{"formula": "amorphous InGaZnO4 of low density (4.75 g/cm³)", "case": "O atom (neighbours Ga at 1.84 Å (which has 3 O), In at 2.12 Å (5 O), In at 2.13 Å (6 O); 2.94 Å from the defect) at an O vacancy (charge 0; the missing O was bonded to 2 Ga and 1 Zn; nearest metals Zn at 1.3 Å, Ga at 1.6 Å, Ga at 1.7 Å, Ga at 3.5 Å and In at 3.8 Å), 1 eV broadening, energy scale calibrated to ZnO's measured peak", "xc": "r2SCAN with half a core hole", "remark": "not checked against measurements; a learned potential made the glass", "peak cross-section of the O K-edge absorption (1st of 4 peaks) [Mb]": 0.96, "peak cross-section of the O K-edge absorption (2nd of 4 peaks) [Mb]": 1.03, "peak cross-section of the O K-edge absorption (3rd of 4 peaks) [Mb]": 0.95, "peak cross-section of the O K-edge absorption (4th of 4 peaks) [Mb]": 0.72}